Relaxed structures from a DFT study of these cases:
- tetrakis(dimethylamido)hafnium adsorbed on a full inhibitor layer of acetic acid (bound by AcOH → C2H3O2* + ½ H2; 7.2 per nm²) on bare Pt(111)
- the reaction Hf(NMe2)4 → C8H23HfN4* + H* (by C-H scission; Hf(NMe2)4 = tetrakis(dimethylamido)hafnium) at a full inhibitor layer of acetic acid (bound by AcOH → C2H3O2* + ½ H2; 7.2 per nm²) on bare Pt(111)
- the reaction Hf(NMe2)4 → Hf(NMe2)3* + NMe2* (Hf(NMe2)4 = tetrakis(dimethylamido)hafnium) at a full inhibitor layer of acetic acid (bound by AcOH → C2H3O2* + ½ H2; 7.2 per nm²) on bare Pt(111)
- the reaction [C2H3O2]* + Hf(NMe2)4 → NMe2* + [C2H3O2]Hf(NMe2)3* (Hf(NMe2)4 = tetrakis(dimethylamido)hafnium) at a full inhibitor layer of acetic acid (bound by AcOH → C2H3O2* + ½ H2; 7.2 per nm²) on bare Pt(111)
- tetrakis(dimethylamido)hafnium adsorbed on a full inhibitor layer of acetic acid (bound by AcOH → C2H3O2* + ½ H2; 7.2 per nm²), less one molecule per cell, on bare Pt(111)
- the reaction Hf(NMe2)4 → C8H23HfN4* + H* (by C-H scission; Hf(NMe2)4 = tetrakis(dimethylamido)hafnium) at a full inhibitor layer of acetic acid (bound by AcOH → C2H3O2* + ½ H2; 7.2 per nm²), less one molecule per cell, on bare Pt(111)
- the reaction [C2H3O2]* + Hf(NMe2)4 → NMe2* + [C2H3O2]Hf(NMe2)3* (Hf(NMe2)4 = tetrakis(dimethylamido)hafnium) at a full inhibitor layer of acetic acid (bound by AcOH → C2H3O2* + ½ H2; 7.2 per nm²), less one molecule per cell, on bare Pt(111)

They can include metastable forms and reference structures, such as a clean host or a free molecule. Learned potentials proposed many of the starting structures, and made any amorphous part.

A slab (C22H33O22Pt100), relaxed in r2SCAN+rVV10 with the first 50 atoms held:
177
Lattice="13.878 0 0 -6.939 12.0187 0 0 0 25" pbc="T T F"
Pt 0 1.602 6
Pt 2.776 1.602 6
Pt 5.551 1.602 6
Pt 8.327 1.602 6
Pt 11.102 1.602 6
Pt -1.388 4.006 6
Pt 1.388 4.006 6
Pt 4.163 4.006 6
Pt 6.939 4.006 6
Pt 9.715 4.006 6
Pt -2.776 6.41 6
Pt 0 6.41 6
Pt 2.776 6.41 6
Pt 5.551 6.41 6
Pt 8.327 6.41 6
Pt -4.163 8.814 6
Pt -1.388 8.814 6
Pt 1.388 8.814 6
Pt 4.163 8.814 6
Pt 6.939 8.814 6
Pt -5.551 11.217 6
Pt -2.776 11.217 6
Pt 0 11.217 6
Pt 2.776 11.217 6
Pt 5.551 11.217 6
Pt 1.388 0.801 8.266
Pt 4.163 0.801 8.266
Pt 6.939 0.801 8.266
Pt 9.715 0.801 8.266
Pt 12.49 0.801 8.266
Pt 0 3.205 8.266
Pt 2.776 3.205 8.266
Pt 5.551 3.205 8.266
Pt 8.327 3.205 8.266
Pt 11.102 3.205 8.266
Pt -1.388 5.609 8.266
Pt 1.388 5.609 8.266
Pt 4.163 5.609 8.266
Pt 6.939 5.609 8.266
Pt 9.715 5.609 8.266
Pt -2.776 8.012 8.266
Pt 0 8.012 8.266
Pt 2.776 8.012 8.266
Pt 5.551 8.012 8.266
Pt 8.327 8.012 8.266
Pt -4.163 10.416 8.266
Pt -1.388 10.416 8.266
Pt 1.388 10.416 8.266
Pt 4.163 10.416 8.266
Pt 6.939 10.416 8.266
Pt 0.011 0.001 10.445
Pt 2.815 0.008 10.526
Pt 11.094 0.015 10.5
Pt 1.427 2.4 10.494
Pt 4.173 2.45 10.53
Pt 12.486 2.405 10.476
Pt -0.049 4.808 10.524
Pt 2.773 4.842 10.529
Pt 5.572 4.808 10.531
Pt 8.323 4.819 10.531
Pt -1.414 7.243 10.523
Pt 1.335 7.194 10.518
Pt 6.912 7.191 10.529
Pt 9.723 7.181 10.518
Pt -2.766 9.636 10.471
Pt 2.765 9.597 10.514
Pt 5.552 9.584 10.521
Pt 8.303 9.612 10.464
Pt 1.41 11.997 10.529
Pt 5.568 0.01 10.552
Pt 6.925 2.389 10.565
Pt 9.687 2.395 10.563
Pt 11.082 4.784 10.577
Pt 4.135 7.223 10.57
Pt 0.011 9.621 10.576
Pt 0.019 1.584 12.722
Pt -4.197 8.854 12.683
Pt -5.577 11.235 12.746
Pt 5.6 11.242 12.708
Pt 2.734 1.642 12.808
Pt 5.478 1.626 12.843
Pt 8.294 1.57 12.822
Pt 11.123 1.568 12.795
Pt -1.42 3.919 12.838
Pt 1.326 3.99 12.752
Pt 6.919 4.023 12.813
Pt 9.667 3.997 12.826
Pt 4.103 4.073 12.812
Pt -2.838 6.418 12.819
Pt -0.114 6.358 12.812
Pt 2.653 6.427 12.817
Pt 5.494 6.432 12.823
Pt 8.298 6.474 12.815
Pt -1.452 8.835 12.814
Pt 1.328 8.818 12.821
Pt 4.16 8.834 12.822
Pt 6.927 8.85 12.8
Pt -2.84 11.21 12.801
Pt -0.016 11.235 12.824
Pt 2.822 11.2 12.799
O 8.235 1.33 14.889
O 5.197 1.617 14.918
O 2.927 1.651 14.86
O 11.282 1.654 14.851
O -1.45 3.607 14.932
O 7.181 4.018 14.886
O 9.449 4.007 14.884
O 4.211 4.306 14.882
O -0.365 6.32 14.888
O 5.374 6.255 14.892
O -2.633 6.359 14.876
O 2.491 6.613 14.892
O 8.291 6.77 14.891
O 1.409 8.605 14.885
O 7.18 8.746 14.862
O -1.612 9.033 14.896
O 4.26 9.125 14.878
O -2.794 10.963 14.867
O 3.108 11.074 14.88
O 0.168 11.383 14.886
H -5.591 11.335 15.079
H 6.501 11.344 15.323
C 7.717 0.321 15.442
H 0.477 0.851 15.409
C 4.047 1.629 15.449
C 8.315 4.023 15.441
C 4.788 5.279 15.442
C -1.504 6.312 15.438
C 1.919 7.594 15.444
C 7.786 7.796 15.436
C -2.203 10.006 15.446
C 3.786 10.163 15.435
C 11.855 2.607 15.457
C -6.43 11.798 15.628
C 7.822 0.254 16.937
C 3.957 1.611 16.943
C 11.873 2.483 16.947
C 8.308 4.052 16.941
C 4.769 5.26 16.942
C -1.504 6.244 16.935
C 1.866 7.561 16.944
C 7.927 7.929 16.921
C -2.227 10.054 16.941
C 4.09 10.335 16.89
H 4.838 11.129 17.013
H 3.41 0.712 17.246
H 12.6 1.709 17.231
H -0.873 5.413 17.249
H 8.337 8.916 17.158
C -6.233 11.6 17.159
H 8.729 0.755 17.268
H 10.896 2.138 17.285
H 3.374 2.473 17.264
H 7.769 3.177 17.308
H 9.322 4.057 17.333
H 5.305 4.375 17.285
H 7.774 4.942 17.273
H 3.736 5.178 17.279
H -2.516 6.122 17.314
H 5.23 6.157 17.348
H 1.484 6.593 17.265
H 8.56 7.14 17.321
H -1.068 7.162 17.329
H 2.877 7.676 17.335
H 1.236 8.364 17.32
H 4.508 9.42 17.304
H -3.255 10.217 17.275
H -1.646 10.923 17.254
H 0.877 11.233 17.258
H 6.957 0.756 17.373
H 4.944 1.639 17.398
H -1.749 3.428 17.417
H 6.934 7.884 17.374
H -1.796 9.154 17.371
H 3.194 10.631 17.433
O -5.16 11.092 17.541
O 6.675 11.988 17.846

A slab (C30H57HfN4O22Pt100, net moment 0.9 μB), relaxed in r2SCAN+rVV10 with the first 50 atoms held:
214
Lattice="13.878 0 0 -6.939 12.0187 0 0 0 30" pbc="T T F"
Pt 0 1.602 6
Pt 2.776 1.602 6
Pt 5.551 1.602 6
Pt 8.327 1.602 6
Pt 11.102 1.602 6
Pt -1.388 4.006 6
Pt 1.388 4.006 6
Pt 4.163 4.006 6
Pt 6.939 4.006 6
Pt 9.715 4.006 6
Pt -2.776 6.41 6
Pt 0 6.41 6
Pt 2.776 6.41 6
Pt 5.551 6.41 6
Pt 8.327 6.41 6
Pt -4.163 8.814 6
Pt -1.388 8.814 6
Pt 1.388 8.814 6
Pt 4.163 8.814 6
Pt 6.939 8.814 6
Pt -5.551 11.217 6
Pt -2.776 11.217 6
Pt 0 11.217 6
Pt 2.776 11.217 6
Pt 5.551 11.217 6
Pt 1.388 0.801 8.266
Pt 4.163 0.801 8.266
Pt 6.939 0.801 8.266
Pt 9.715 0.801 8.266
Pt 12.49 0.801 8.266
Pt 0 3.205 8.266
Pt 2.776 3.205 8.266
Pt 5.551 3.205 8.266
Pt 8.327 3.205 8.266
Pt 11.102 3.205 8.266
Pt -1.388 5.609 8.266
Pt 1.388 5.609 8.266
Pt 4.163 5.609 8.266
Pt 6.939 5.609 8.266
Pt 9.715 5.609 8.266
Pt -2.776 8.012 8.266
Pt 0 8.012 8.266
Pt 2.776 8.012 8.266
Pt 5.551 8.012 8.266
Pt 8.327 8.012 8.266
Pt -4.163 10.416 8.266
Pt -1.388 10.416 8.266
Pt 1.388 10.416 8.266
Pt 4.163 10.416 8.266
Pt 6.939 10.416 8.266
Pt 0.007 0.007 10.448
Pt 2.818 0.013 10.522
Pt 5.568 0.004 10.549
Pt 11.095 0.018 10.502
Pt -1.388 2.406 10.48
Pt 1.429 2.397 10.509
Pt 4.167 2.451 10.531
Pt -0.045 4.805 10.53
Pt 2.768 4.84 10.535
Pt 5.565 4.805 10.53
Pt 8.321 4.818 10.524
Pt -1.411 7.242 10.524
Pt 1.335 7.192 10.521
Pt 6.908 7.19 10.525
Pt 9.723 7.182 10.514
Pt -2.766 9.635 10.47
Pt 2.764 9.596 10.514
Pt 5.549 9.586 10.519
Pt 8.299 9.609 10.457
Pt 1.409 11.994 10.528
Pt 6.926 2.389 10.552
Pt 9.689 2.396 10.557
Pt 11.084 4.786 10.57
Pt 4.129 7.222 10.569
Pt 0.012 9.618 10.579
Pt 0.018 1.576 12.746
Pt -4.203 8.856 12.677
Pt -5.58 11.233 12.724
Pt 5.606 11.237 12.713
Pt 2.722 1.637 12.837
Pt 5.483 1.623 12.807
Pt 8.301 1.568 12.813
Pt 11.133 1.56 12.797
Pt -1.415 3.921 12.834
Pt 1.324 3.981 12.776
Pt 6.908 4.021 12.804
Pt 9.664 3.991 12.813
Pt 4.092 4.066 12.824
Pt -2.84 6.421 12.815
Pt -0.117 6.357 12.819
Pt 2.647 6.42 12.823
Pt 5.49 6.427 12.816
Pt 8.297 6.466 12.802
Pt -1.453 8.844 12.816
Pt 1.324 8.816 12.826
Pt 4.158 8.827 12.823
Pt 6.925 8.85 12.794
Pt -2.852 11.216 12.805
Pt -0.017 11.234 12.83
Pt 2.824 11.197 12.796
O 8.24 1.335 14.885
O 2.996 1.611 14.915
O 5.267 1.616 14.865
O 11.24 1.693 14.871
O -1.531 3.669 14.939
O 7.167 4.03 14.884
O 9.433 4.033 14.879
O 4.21 4.316 14.914
O -0.38 6.331 14.909
O 5.369 6.269 14.89
O -2.648 6.393 14.881
O 2.48 6.604 14.907
O 8.305 6.747 14.898
O 1.408 8.603 14.901
O 7.17 8.705 14.875
O -1.635 9.042 14.913
O 4.259 9.124 14.896
O -2.848 10.953 14.89
O 3.106 11.073 14.884
O 0.169 11.388 14.902
C 7.725 0.329 15.444
C 4.143 1.607 15.444
C 8.301 4.074 15.435
C -1.522 6.361 15.447
C 7.797 7.767 15.438
C 3.773 10.158 15.44
H -5.613 11.613 15.441
H 13.551 0.289 15.467
C 11.72 2.704 15.46
C 4.774 5.308 15.452
C 1.909 7.586 15.456
C -2.281 9.977 15.459
H 6.868 10.613 15.867
C -6.577 11.613 15.956
H 1.1 2.18 16.598
C 7.87 0.275 16.939
C 4.187 1.625 16.94
C 11.543 2.711 16.949
H 0.237 3.694 16.935
H 1.987 3.67 16.887
C 8.299 4.182 16.933
C -1.533 6.38 16.95
C 7.963 7.913 16.928
C 4.024 10.322 16.914
C 4.738 5.344 16.956
C 1.846 7.544 16.958
C -2.41 9.923 16.957
H 4.489 11.292 17.095
H 8.904 0.501 17.198
H 10.559 2.309 17.188
C 1.111 3.083 17.205
H 7.579 4.939 17.237
H 8.345 8.912 17.151
H -2.847 8.964 17.24
H 5.11 1.173 17.297
H 4.164 2.668 17.256
H 11.651 3.716 17.348
H 9.29 4.438 17.299
H 5.366 4.541 17.343
H 3.716 5.173 17.294
H -0.88 5.594 17.328
H -2.545 6.251 17.329
H 5.099 6.302 17.326
H 1.47 6.57 17.27
H 8.637 7.156 17.321
H -1.134 7.338 17.284
H 1.205 8.338 17.336
H 4.677 9.532 17.28
H -3.038 10.732 17.323
H 0.651 11.312 17.315
H 7.228 1.033 17.391
H 3.323 1.111 17.353
H 12.291 2.054 17.396
H 7.991 3.224 17.357
H 2.855 7.666 17.357
H 6.985 7.824 17.407
H -1.414 9.98 17.401
H 3.074 10.295 17.45
C -6.412 11.978 17.384
O -5.268 11.923 17.95
O 13.418 0.361 18.075
N 1.158 2.801 18.614
H 1.967 4.701 19.023
H 0.228 4.556 19.296
C 1.184 4.015 19.385
H 11.683 1.173 19.482
H 3.535 2.627 19.476
Hf 0.929 0.829 19.832
H 8.459 9.185 19.761
H 11.5 2.803 20.163
H 6.059 9.557 20.25
H -4.256 10.444 20.215
H 4.69 1.626 20.372
C 11.828 1.772 20.379
C 3.741 2.181 20.449
H 1.359 3.806 20.44
C -5.196 9.968 20.507
N -6.259 10.943 20.596
N -0.673 1.733 20.808
N 2.654 1.319 20.861
C 6.375 10.323 20.979
H 5.58 11.068 21.048
H 11.159 1.389 21.165
H 3.912 2.997 21.17
H -5.031 9.457 21.468
H -0.776 3.508 21.956
H 6.451 9.818 21.955
H 3.897 0.174 22.145
C -0.499 2.446 22.055
C 2.954 0.744 22.161
H 0.539 2.396 22.39
H 2.157 0.07 22.479
H -1.136 2.024 22.847
H 3.069 1.526 22.929

A slab (C30H57HfN4O22Pt100), relaxed in r2SCAN+rVV10 with the first 50 atoms held:
214
Lattice="13.878 0 0 -6.939 12.0187 0 0 0 30" pbc="T T F"
Pt 0 1.602 6
Pt 2.776 1.602 6
Pt 5.551 1.602 6
Pt 8.327 1.602 6
Pt 11.102 1.602 6
Pt -1.388 4.006 6
Pt 1.388 4.006 6
Pt 4.163 4.006 6
Pt 6.939 4.006 6
Pt 9.715 4.006 6
Pt -2.776 6.41 6
Pt 0 6.41 6
Pt 2.776 6.41 6
Pt 5.551 6.41 6
Pt 8.327 6.41 6
Pt -4.163 8.814 6
Pt -1.388 8.814 6
Pt 1.388 8.814 6
Pt 4.163 8.814 6
Pt 6.939 8.814 6
Pt -5.551 11.217 6
Pt -2.776 11.217 6
Pt 0 11.217 6
Pt 2.776 11.217 6
Pt 5.551 11.217 6
Pt 1.388 0.801 8.266
Pt 4.163 0.801 8.266
Pt 6.939 0.801 8.266
Pt 9.715 0.801 8.266
Pt 12.49 0.801 8.266
Pt 0 3.205 8.266
Pt 2.776 3.205 8.266
Pt 5.551 3.205 8.266
Pt 8.327 3.205 8.266
Pt 11.102 3.205 8.266
Pt -1.388 5.609 8.266
Pt 1.388 5.609 8.266
Pt 4.163 5.609 8.266
Pt 6.939 5.609 8.266
Pt 9.715 5.609 8.266
Pt -2.776 8.012 8.266
Pt 0 8.012 8.266
Pt 2.776 8.012 8.266
Pt 5.551 8.012 8.266
Pt 8.327 8.012 8.266
Pt -4.163 10.416 8.266
Pt -1.388 10.416 8.266
Pt 1.388 10.416 8.266
Pt 4.163 10.416 8.266
Pt 6.939 10.416 8.266
Pt 0.008 0.018 10.481
Pt 5.553 0.013 10.531
Pt 11.126 0.002 10.541
Pt 1.437 2.427 10.53
Pt 4.167 2.444 10.521
Pt 6.93 2.395 10.533
Pt 9.691 2.393 10.545
Pt 12.483 2.411 10.474
Pt -0.04 4.809 10.52
Pt 5.554 4.812 10.518
Pt 8.314 4.826 10.508
Pt -1.411 7.24 10.512
Pt 1.337 7.196 10.525
Pt 6.906 7.213 10.503
Pt 9.719 7.197 10.503
Pt -2.775 9.642 10.468
Pt 2.76 9.599 10.511
Pt 8.295 9.64 10.486
Pt 1.419 11.999 10.517
Pt 2.781 0.013 10.554
Pt 2.759 4.835 10.56
Pt 11.078 4.792 10.556
Pt 4.123 7.225 10.554
Pt 0.001 9.629 10.556
Pt 5.546 9.611 10.559
Pt 0.002 1.648 12.727
Pt -4.205 8.866 12.68
Pt 8.284 1.58 12.802
Pt 11.094 1.601 12.794
Pt 5.486 1.655 12.783
Pt -1.469 3.97 12.811
Pt 1.294 4.045 12.844
Pt 6.891 4.041 12.781
Pt 9.634 4.016 12.807
Pt 4.083 4.13 12.834
Pt -2.859 6.447 12.806
Pt -0.138 6.407 12.815
Pt 2.64 6.465 12.849
Pt 5.472 6.461 12.788
Pt 8.288 6.466 12.77
Pt 1.32 8.835 12.807
Pt 6.924 8.836 12.804
Pt -1.461 8.858 12.797
Pt 4.142 8.861 12.827
Pt -2.827 11.249 12.806
Pt -0.03 11.241 12.803
Pt 2.793 11.22 12.794
Pt -5.545 11.292 12.807
Pt 5.609 11.275 12.809
Pt 2.734 1.718 12.854
H 0.99 4.155 14.346
O 8.221 1.323 14.892
O 5.359 1.657 14.863
O 11.178 1.727 14.883
O -1.553 3.683 14.946
O 7.114 3.998 14.871
O 9.379 3.997 14.91
O -0.423 6.332 14.943
O 5.411 6.33 14.871
O -2.691 6.385 14.893
O 8.301 6.654 14.86
O 1.319 8.638 14.89
O 7.18 8.618 14.923
O -1.662 9.02 14.913
O 4.14 9.093 14.928
O -2.782 10.991 14.906
O 3.014 11.062 14.883
O -5.706 11.254 14.924
O 5.909 11.327 14.94
O 0.133 11.385 14.89
O 3.098 1.708 14.972
O 4.281 4.367 14.969
O 2.426 6.66 14.999
C 7.685 0.322 15.436
C 8.237 3.969 15.437
C 7.791 7.648 15.438
C 3.626 10.12 15.449
C 4.256 1.684 15.465
H 0.54 2.205 15.527
C 11.683 2.724 15.456
C 4.867 5.365 15.465
C -1.571 6.322 15.462
C 1.8 7.638 15.486
C -2.282 9.972 15.451
C 7.04 11.198 15.474
H 2.171 3.907 15.608
H 1.546 1.267 16.615
C 0.741 2.001 16.585
C 1.861 4.073 16.636
C 7.783 0.27 16.939
C 11.48 2.796 16.944
C 8.201 3.865 16.943
C 7.975 7.684 16.938
C -2.459 9.873 16.949
C 3.724 10.244 16.95
C 4.379 1.664 16.97
C 4.915 5.468 16.968
C -1.607 6.23 16.969
C 1.609 7.649 16.986
C 7.032 10.926 16.961
H -0.152 1.599 17.058
H 10.676 3.508 17.112
H 2.187 4.983 17.128
H 6.617 9.93 17.095
H 8.802 0.516 17.236
H 8.602 2.892 17.225
H 8.607 8.537 17.192
H -2.767 8.861 17.21
H 4.13 11.228 17.183
H 4.645 0.649 17.271
H 5.191 2.329 17.268
N 1.147 3.222 17.289
H 7.181 3.952 17.309
H -0.928 5.435 17.285
H 5.917 5.755 17.283
H -2.619 6.025 17.314
H 4.23 6.265 17.265
H 1.123 6.725 17.296
H 8.45 6.768 17.281
H 0.991 8.497 17.277
H -3.206 10.59 17.288
H 0.574 11.298 17.301
H 7.106 1.012 17.365
H 11.2 1.824 17.351
H -1.507 3.179 17.435
H 4.624 4.531 17.438
H 8.827 4.641 17.386
H -1.254 7.173 17.391
H 7.011 7.818 17.43
H 4.36 9.463 17.363
H -1.502 10.077 17.436
H 2.726 10.177 17.381
H -5.836 10.96 17.364
H 3.454 1.957 17.464
H 2.582 7.722 17.475
H 6.381 11.628 17.484
H 2.748 0.162 19.004
H 1.041 0.579 19.084
H 2.982 6.29 19.253
H 3.343 4.571 19.389
Hf 0.96 3.286 19.471
H 11.121 3.488 19.475
H -1.471 4.683 19.562
C 1.977 0.59 19.657
H 11.626 1.125 19.902
C 2.843 5.41 19.892
C -1.866 3.779 20.044
H 4.409 1.663 20.106
N 2.319 1.941 20.072
N -0.875 2.714 20.059
N 1.432 5.129 20.11
H 0.795 7.136 20.059
C 12.443 1.473 20.549
H -5.097 11.938 20.517
H 13.201 0.691 20.589
C 0.75 6.254 20.711
C 3.589 1.993 20.76
H 3.374 5.586 20.838
H -0.298 6.019 20.898
H 3.806 3.006 21.098
H -2.181 4.052 21.061
H 3.586 1.338 21.642
H 12.031 1.595 21.561
H 1.21 6.527 21.67

A slab (C30H57HfN4O22Pt100), relaxed in r2SCAN+rVV10 with the first 50 atoms held:
214
Lattice="13.878 0 0 -6.939 12.0187 0 0 0 30" pbc="T T F"
Pt 0 1.602 6
Pt 2.776 1.602 6
Pt 5.551 1.602 6
Pt 8.327 1.602 6
Pt 11.102 1.602 6
Pt -1.388 4.006 6
Pt 1.388 4.006 6
Pt 4.163 4.006 6
Pt 6.939 4.006 6
Pt 9.715 4.006 6
Pt -2.776 6.41 6
Pt 0 6.41 6
Pt 2.776 6.41 6
Pt 5.551 6.41 6
Pt 8.327 6.41 6
Pt -4.163 8.814 6
Pt -1.388 8.814 6
Pt 1.388 8.814 6
Pt 4.163 8.814 6
Pt 6.939 8.814 6
Pt -5.551 11.217 6
Pt -2.776 11.217 6
Pt 0 11.217 6
Pt 2.776 11.217 6
Pt 5.551 11.217 6
Pt 1.388 0.801 8.266
Pt 4.163 0.801 8.266
Pt 6.939 0.801 8.266
Pt 9.715 0.801 8.266
Pt 12.49 0.801 8.266
Pt 0 3.205 8.266
Pt 2.776 3.205 8.266
Pt 5.551 3.205 8.266
Pt 8.327 3.205 8.266
Pt 11.102 3.205 8.266
Pt -1.388 5.609 8.266
Pt 1.388 5.609 8.266
Pt 4.163 5.609 8.266
Pt 6.939 5.609 8.266
Pt 9.715 5.609 8.266
Pt -2.776 8.012 8.266
Pt 0 8.012 8.266
Pt 2.776 8.012 8.266
Pt 5.551 8.012 8.266
Pt 8.327 8.012 8.266
Pt -4.163 10.416 8.266
Pt -1.388 10.416 8.266
Pt 1.388 10.416 8.266
Pt 4.163 10.416 8.266
Pt 6.939 10.416 8.266
Pt 0.003 0.013 10.499
Pt 5.547 0.011 10.532
Pt -1.383 2.398 10.493
Pt 1.413 2.394 10.511
Pt 4.148 2.439 10.515
Pt 6.923 2.391 10.535
Pt 9.694 2.388 10.542
Pt -0.053 4.807 10.516
Pt 2.759 4.837 10.52
Pt 5.554 4.804 10.522
Pt 8.311 4.814 10.513
Pt -1.417 7.236 10.517
Pt 1.335 7.195 10.513
Pt 6.904 7.205 10.506
Pt 9.715 7.181 10.502
Pt -2.778 9.633 10.471
Pt 2.754 9.597 10.507
Pt 8.291 9.632 10.488
Pt 1.41 11.999 10.515
Pt 4.181 12.016 10.546
Pt 11.076 4.777 10.562
Pt 4.13 7.226 10.557
Pt -0.004 9.626 10.557
Pt 5.542 9.611 10.556
Pt -4.158 12.014 10.564
Pt -4.213 8.826 12.682
Pt 0.012 1.631 12.791
Pt 5.465 1.616 12.786
Pt 8.258 1.563 12.801
Pt 11.078 1.586 12.798
Pt 2.732 1.674 12.843
Pt -1.463 3.936 12.838
Pt 1.31 4.023 12.765
Pt 6.866 4.017 12.791
Pt 9.621 3.983 12.813
Pt 4.067 4.087 12.81
Pt -2.86 6.408 12.807
Pt -0.14 6.356 12.812
Pt 2.619 6.44 12.824
Pt 5.454 6.427 12.802
Pt 8.277 6.433 12.775
Pt -1.473 8.821 12.802
Pt 1.297 8.823 12.8
Pt 4.12 8.826 12.825
Pt 6.903 8.8 12.804
Pt -5.562 11.234 12.816
Pt -2.849 11.214 12.814
Pt -0.045 11.22 12.806
Pt 2.787 11.204 12.788
Pt 5.599 11.246 12.82
H 0.084 1.65 14.326
O 8.197 1.326 14.893
O 5.305 1.664 14.862
O 11.121 1.692 14.87
O 7.095 4.005 14.88
O 9.364 4.005 14.91
O 4.137 4.357 14.946
O -0.407 6.266 14.945
O 5.357 6.271 14.895
O -2.675 6.361 14.895
O 8.296 6.652 14.865
O 1.285 8.648 14.883
O 7.134 8.592 14.927
O -1.665 8.998 14.917
O 4.118 9.081 14.923
O -2.783 10.97 14.913
O 2.996 11.051 14.879
O -5.707 11.21 14.927
O 0.117 11.384 14.894
O 3.041 1.702 14.987
O -1.578 3.625 15.021
O 2.42 6.69 14.976
O 5.905 11.283 14.954
H 1.342 3.625 15.127
C 7.673 0.32 15.438
C 8.223 4.03 15.441
C 7.774 7.642 15.442
C 3.615 10.113 15.445
C 4.203 1.711 15.469
C 11.656 2.648 15.488
C 4.738 5.337 15.464
C -1.557 6.279 15.462
C 1.791 7.66 15.473
C -2.27 9.958 15.459
C 7.042 11.182 15.484
H 0.152 1.904 16.119
C 1.45 4.073 16.124
H 1.784 5.102 16.162
C 7.785 0.259 16.94
H 1.643 1.373 16.887
C 8.185 4.068 16.948
C 7.984 7.701 16.937
C 3.74 10.251 16.942
C 4.34 1.749 16.972
C 0.768 2.01 17.013
C 11.481 2.572 16.986
C 4.665 5.419 16.966
C -1.592 6.184 16.967
C 1.646 7.669 16.977
C -2.401 9.883 16.963
C 7.047 10.993 16.984
H 8.763 0.63 17.245
H 5.286 2.222 17.234
H 10.458 2.874 17.21
N 1.178 3.41 17.191
H 3.632 5.653 17.227
H 8.603 8.571 17.165
H 6.662 9.996 17.183
H 4.144 11.24 17.156
H 4.353 0.719 17.335
H 11.606 1.54 17.316
H 8.135 3.041 17.315
H 9.083 4.545 17.338
H 7.298 4.603 17.284
H -0.934 5.368 17.272
H -2.607 5.996 17.315
H 5.314 6.205 17.349
H 1.227 6.723 17.321
H 8.482 6.801 17.287
H 0.996 8.488 17.285
H -2.656 8.866 17.257
H 4.389 9.478 17.348
H -3.167 10.575 17.31
H 0.703 11.255 17.283
H 7.01 0.891 17.379
H 3.516 2.286 17.438
H 4.924 4.456 17.406
H -1.215 7.115 17.395
H 2.633 7.792 17.426
H 7.026 7.826 17.445
H -1.44 10.145 17.413
H 2.751 10.185 17.395
H -5.821 11.08 17.383
H -1.702 3.228 17.503
H 6.377 11.706 17.465
H 0.177 1.693 17.876
H 1.381 0.695 19.334
H 3.125 0.458 19.358
Hf 1.226 3.739 19.367
H 3.401 6.831 19.354
H 11.289 3.95 19.494
H 3.818 5.128 19.494
H -1.403 5.245 19.506
H 1.117 7.574 19.821
C 2.286 0.909 19.903
H 11.967 1.664 19.934
N 1.8 5.58 19.94
C 3.214 5.922 19.939
N -0.637 3.345 20.024
C -1.705 4.331 20.02
N 2.491 2.339 20.083
H 4.599 2.239 20.215
H -0.042 6.428 20.515
C 1.014 6.685 20.458
H -0.301 1.348 20.611
C -1.108 2.08 20.558
C 3.732 2.569 20.803
H 2.204 0.4 20.873
H 3.862 3.623 21.046
H -2.007 4.595 21.043
H 3.579 6.097 20.961
H 1.347 6.96 21.468
H 12.37 2.205 21.573
H 3.741 2.009 21.748
